Calculated properties

1. Cd2Hg2Te7Zn3 [Cm]: DFT (r2SCAN) lattice constant a 7.796 Å, lattice constant b 4.500 Å, lattice constant c 25.98 Å
2. AlFe6Ge [P-6m2]: HISS density of states within about 0.4 eV of the Fermi level 0.302 states/eV per atom, spin polarisation near the Fermi level -24.06 %, largest spin moment on one atom 3.050 μB
3. TeSe2 [R-3m], sheet, 5 layers: optPBE-vdW cleavage energy 0.34 J/m²
4. Ge2PdTi2 [P4/mbm]: optB88-vdW calculated band gap 0.00 eV
5. Cu4In4S7Se [Imm2]: B3LYP (remark: doubtful: it includes the strain energy of another functional's geometry) energy of mixing from CuInS2 and CuInSe2 in the P-4m2 structure 3.968 meV/atom
6. LaY5As6 [C2/m]: DFT-PBEsol bulk modulus 80 GPa
7. CuGaSe3Zn [Cm], (010)-oriented surface, t_film = 5.9 Å: hybrid DFT (HSE06) ionization energy 5.82 eV
8. Pt5Ta4Zn [P4/mmm]: hybrid DFT (HSE06) calculated band gap 0.00 eV
9. Fe4MgMo [F-43m], H_i[0] defect, 24-site supercell, all Δμ = 0 relative to the elemental phases: SevenNet-l3i5 (machine-learned potential) formation energy -0.16 eV
10. PbS2Sn [Pmmn], (010)-oriented surface, t_film = 5.8 Å: r²SCAN-L ionization energy 4.31 eV
11. AlGeNi [F-43m], (110)-oriented surface, t_film = 9.9 Å: DFT-PBEsol work function 4.71 eV
12. Ag4In4S3Se5 [P1]: DFT (r2SCAN) electron effective mass 0.09 electron masses